Simulation summary

At the r2SCAN+rVV10 with independent particles and HSE06's gap, at 532 nm level, K2BrClF2 [Cmcm] (gap: HSE06, wavelength: 532, thickness: 500) shows a refractive index at 532 nm, if that lies below the direct gap of 1.61 and a birefringence at 532 nm, if that lies below the direct gap of 0.590.